4H-CSi, Zr at the C position, 4H, C(k) site, q = +1, 1 unpaired e⁻, off-center Zr; r2SCAN meta-GGA; minimum zirconium–carbon separation within the combined coordination environment of Zr and its starting site 2.34 Å; Zr–C bond-stretching force constant (closest C atom among the neighbours of Zr and of its original site) 8.9 eV/Å²; minimum zirconium–silicon separation within the combined coordination environment of Zr and its starting site 2.34 Å; Zr–Si bond-stretching force constant (closest Si atom among the neighbours of Zr and of its original site) 13.9 eV/Å²; zirconium–silicon separation (2nd–3rd closest Si atoms neighbouring Zr or its initial position) 2.37 Å; Zr–Si stretching force constant for the 2nd to 3rd nearest Si atoms among the neighbors of Zr and of its initial site 15.6 eV/Å²